DFT results

Formula	Space group	Case	Theory	Remark	Result	measured
In4P2AsSb	Pmm2	-	GGA-PBEsol	-	cell parameter a 4.300 angstrom; b lattice parameter 8.624 angstrom; unit cell dimension c 6.089 angstrom; crystal density 5.279 g cm⁻³; mean nearest-neighbour (NN) spacing 2.607 angstrom; average nearest-neighbor distance around In (CN = 4) 2.640 angstrom	-
silicon dioxide	C2	neutral Si vacancy (site 2 of 3), simulation box of 24 atoms	PBE+D3	-	net spin magnetization integrated over the cell 4 μB; maximum atom-resolved spin moment 0.649 μB	-
Sn3Si5	Amm2	-	r2SCAN+rVV10	doubtful: it includes the strain energy of another functional's geometry	E_form 0.16 eV atom⁻¹	-
Ti2NbN3	Immm	-	PET-OMat-S (machine-learned potential)	without LO-TO splitting	highest optical phonon frequency at Γ 549 1/cm	-
ZrNiAl (10-10)	P-62m	film thickness 17.7 Å	GGA-PBEsol	-	mean nearest-neighbour (NN) spacing 2.538 angstrom; slab thickness between the outermost nuclei 16.36 angstrom; separation of the closest pair of atoms 2.422 angstrom	-
potassium stannate	Pnma	neutral K vacancy, simulation box of 24 atoms	LDA	-	net spin magnetization integrated over the cell 1 μB; maximum atom-resolved spin moment 0.313 μB	-
CSi5	C2/m	B at the Si position (site 1 of 3), 2.5% B-doped	GGA-PBE	-	cell parameter a 6.179 angstrom; b lattice parameter 10.87 angstrom; unit cell dimension c 6.143 angstrom; avg. dopant–NN distance 1.769 angstrom; lattice volume change on a per-atom basis -1.843 %	-
RuNiSi2	P21	-	r²SCAN	-	volume per atom 12.0 A^3/atom	-
β-Ge3N4	P63/m	(0001) surface, 7.7 Å film	GGA-PBE	-	CBM depth below vacuum 5.08 eV	-
2H-lead(II) iodide	-	-	rVV10	-	calculated band-gap energy 2.00 eV	band gap 2.5 eV
HfTaC2	R-3m	(10-10) surface, 5.6 Å film	optB88-vdW	doubtful: it includes the strain energy of another functional's geometry	surface formation energy 3.97 J m⁻²	-
Ca2Sb (100)	I4/mmm	film thickness 4.7 Å	GGA-PBE	-	CBM depth below vacuum 1.22 eV	-
SrCaCu2Sb2	P-3m1	(11-20) surface, 6.8 Å film	GGA-PBE	-	calculated band-gap energy 0.31 eV	-
RhPt (110)	P4/mmm	film thickness 9.6 Å	PET-OMAD-S (machine-learned potential)	-	surface formation energy 2.39 J m⁻²	-
rock-salt ScN	Fm-3m	neutral C interstitial, 54-atom cell	GGA-PBE	-	largest displacement of a host atom 0.593 angstrom	-
Ti2AgCu	P4mm	Sc substituting for Ti (next to 2 Ag, 4 Cu and 8 Ti), 1 in 16	GGA-PBEsol	-	electronic density of states near the Fermi level (within about 0.4 eV) 0.621 states/eV per atom	-
ordered In0.5Ga0.5S	-	two-dimensional crystal	r2SCAN+D4	doubtful	CBM depth below vacuum 4.44 eV	-
ordered Ga0.25Al0.75As	P1	-	GGA-PBEsol	-	calculated largest energy gap near the Fermi level 1.314 eV; calculated energy separation between the highest filled and lowest empty states 1.314 eV	Ga0.25Al0.75As (alloy, F-43m): band gap 2.0 eV (300 K, indirect, Schottky barrier photoresponse)
ordered W0.5Mo0.5STe	P3m1	-	PBE+D3(BJ)	-	cell parameter a 3.317 angstrom; unit cell dimension c 25.87 angstrom	-
ordered PtSe0.75S0.25Te	-	two-dimensional crystal	GGA-PBEsol	-	harmonic mean of the directional hole effective masses 1.039 m_0	-
Ni2AlAs	Pmn21	-	GGA-PBE	-	volume per atom 13.5 A^3/atom	-
ZrSnS4	Imma	-	PW91	-	calculated band-gap energy 0.28 eV	-
Sn3PtSe8	R-3m	-	PET-OMat-S (machine-learned potential)	-	E_form -0.37 eV atom⁻¹	-
SiGe3	Cm	-	r²SCAN	-	E_form 0.08 eV atom⁻¹	-
ordered GaSe0.75S0.25	P3m1	Hg at the Ga position (site 1 of 4), 1 in every 16 substituted	PET-OMat-S+D3(BJ) (machine-learned potential)	-	substitution energy 1.25 eV	-
iridium ditelluride	C2/m	-	WC	-	electronic density of states near the Fermi level (within about 0.2 eV) 0.196 states/eV per atom	-
ZrSnSe2S2	-	two-dimensional crystal	GGA-PBE	doubtful: it includes the strain energy of another functional's geometry	mixing energy relative to isostructural ZrSnSe4 and ZrSnS4 sheets 21.01 meV per atom	-
ZnSn2O5	Cmcm	(001) surface, 10.4 Å film	PBE+D3	-	CBM depth below vacuum 5.93 eV	-
Ge2Si	Cmcm	(001) surface, 16.4 Å film, hydrogen-capped	HSE06@PBE	-	calculated minimum vertical band gap 0.817 eV	-
IrCoSi2 (001)	P21	film thickness 9.2 Å	revPBE	-	electron work function 4.40 eV	-
ordered In0.75Ga0.25AlO3	R3	-	GGA-PBEsol	-	crystal density 5.965 g cm⁻³; mean nearest-neighbour (NN) spacing 1.922 angstrom; cell parameter a 5.081 angstrom; unit cell dimension c 26.67 angstrom; average nearest-neighbor distance around Ga (CN = 6) 2.036 angstrom; average nearest-neighbor distance around In (CN = 6) 2.182 angstrom	-
ordered Ga0.5Al0.5P (010)	Pmc21	film thickness 13.3 Å	GGA-PBEsol	-	surface formation energy 0.90 J m⁻²	-